Computed values

formula	space group	case	functional	remark	result
pristine NiAl (110) facet	-	surface Ni atom (bonded to H, 6 Al and 4 Ni, and to Si of the adsorbate; level with the adsorbate-free surface's top heavy atom; one of 2 alike) beside intact adsorbed SiH3(NiPr2), adsorbed at a surface density of 1.08 × 10¹⁴ per cm²	RPBE ΔSCF on r2SCAN+rVV10 geometries	its lab check passed, but had no case like this; partly dissociated, with a bond stretched by over 18%	binding energy Eb of the nickel 2p3/2 level with respect to the Fermi energy after calibration to one experimental line 853.27 eV; ΔBE(Ni 2p3/2) vs. the substrate peak 0.40 eV
MoCl₂ on N/Mo(110) at an N precoverage of 7.1 atoms/nm²	-	surface cell area 1.12 nm²	rev-vdW-DF2	the layer rearranges into a higher form than its reference, and a lower one may exist	q_ads (Bader) 0.16 e; change in work function due to adsorption 0.27 eV; highest-frequency harmonic mode of the adsorbate 387 cm-1
wurtzite GaN with Sc on 41.7% of the cation sites, with the dopants filling whole columns along c	-	stress-free, Ga28Sc20N48 cell, uniform polarization reversal through the layered hexagonal structure	r2SCAN+rVV10	not checked against measurements	energy barrier for polarization reversal 146.0 meV per formula unit; reaction energy of polarization switching, E_final − E_initial, without dopant rearrangement -0.1 meV per formula unit
adsorbate-free TiC(100) paired with non-crystalline SiO₂ bearing 4.1 OH per square nanometre	-	initial uptake of HfCl4 after the inhibitor (dimethylamino)trimethylsilane (100 Pa; a layer with a one-molecule gap in each cell wherever it stays), precursor pressure of 10 Pa	transition-state theory on rev-vdW-DF2//r2SCAN+rVV10 (no better than guessing on published processes)	this method missed its lab check on sticking probabilities; first steps on ideal surfaces, not a film's selectivity; one patch of a glass that a learned potential made; the slab has a lower form; this approach missed its lab check on selectivity; uptake on SiO2 may be too high; uptake on TiC(100) may be too high	decimal log of the ratio of uptake rates on TiC(100) and on SiO₂ at 150 °C 3.1; decimal log of the ratio of uptake rates on TiC(100) and on SiO₂ at 250 °C 3.4
indium gallium zinc oxide	R3m	W_Ga defect, orientationally averaged, ordered configuration, 1×10²⁰ cm⁻³ defects in the +3 charge state, without scattering by free carriers	r2SCAN + T-matrix and Boltzmann transport	this method missed its lab check on dopants that give free carriers; the defect's scattering is probably a little low; the real, disordered material conducts heat much less well	phonon thermal conductivity at 200 K 27.1 W/m·K; phonon thermal conductivity at 400 K 13.3 W/m·K; phonon thermal conductivity at 600 K 9.05 W/m·K
rhombohedral antimony telluride	R3̄m	Al_Sb defect, atoms exchanged with reservoirs of the pure elements	r2SCAN+rVV10 with HSE06 band edges	an unsure finite-size correction; not checked against measurements	formation energy ΔEf with the Fermi level at the center of the bandgap -0.64 eV; equilibrium charge state for a mid-gap Fermi level 0.00 e
β-silicon nitride	P6₃/m	Ge_Si-O_N associate, charge 0, spin 1/2, on the N site with 3 Si at a mean 1.73 Å, about Cs symmetry, nucleus: O with 2 Si at 1.64 Å, part of the defect, 3.21 Å from the atom with the most spin	r2SCAN on HSE06 geometries	this charge is never the stable one; in a test radical the isotropic part was over 25% off the all-electron value	¹⁷O A_iso 0.42 MHz; anisotropic part b of the ¹⁷O hyperfine interaction (A∥ = a_iso + 2b) -0.13 MHz
gaseous TiBr⁻	-	triplet, anion of: titanium monobromide	ωB97M-V//ωB97X-D3(BJ)	the singlet is spin-contaminated, so the true gap is probably about twice this	relative electronic energy of the singlet (triplet = 0) 0.44 eV
amorphous HfO₂ with 6.7×10¹⁴ OH/cm²	-	reaction [C5H7O2]* + HfCp2Me2 → Me* + [C5H7O2]Hf(C5H5)2Me* (HfCp2Me2 = bis(cyclopentadienyl)dimethylhafnium) at a full inhibitor layer of acetylacetone (enol) (bound by Hacac + OH* → C5H7O2* + H2O; 3.3 per nm²), less one molecule per cell,, 1.19 nm² surface unit cell, gas-phase pressure of 10 Pa	transition-state theory on ωB97M-V//r2SCAN+rVV10	not checked against measurements; an unconfirmed saddle; one patch of a glass that a learned potential made; with estimated vibrations	Arrhenius activation energy for reaction from the adsorbed state (250 °C) 1.40 eV; log10(k/s⁻¹) from the adsorbed state at 250 °C -2.2; log10 of forward reaction events per site per second at 250 °C, disregarding the reverse reaction -10.1
gaseous Fe(PF3)2	-	name: bis(trifluorophosphine)iron	B2GP-PLYP-D3(BJ)//ωB97X-D3(BJ)	not checked against measurements; spin-contaminated	vertical ionization energy 7.42 eV; adiabatic ionisation potential (AIP) 6.11 eV; EA_vert 1.01 eV; adiabatic electron affinity (AEA) 1.23 eV; anion VDE 1.52 eV
interstitial H in amorphous In-Ga-Zn oxide (In:Ga:Zn = 3:1:2)	-	mean over sites	r2SCAN meta-GGA	a learned potential made the glass; not checked against measurements; the RPA puts such levels lower in energy; some of its traps are shallow in r2SCAN, and may ionise in a larger cell	trap depth Ec − Et (1-/1+) -1.08 eV; energy of the conduction band minimum relative to the (+1/-1) transition level, after any downhill hop at each charge -1.09 eV
a free-standing (101) film of 5 cation layers cut from tetragonal (P42/nmc) ZrO2	-	indexed on a 3.6 × 3.6 × 5.2 Å cell, with 4 × (O replaced by 2 F) on each face per 45 Å² cell	r2SCAN+rVV10	not checked against measurements; it may have no barrier to the lower form; only metastable	mean bond length of F bound to 3 cations (inside the film) 2.22 Å; mean Bader charge of F bound to 3 cations (inside the film) -0.80 e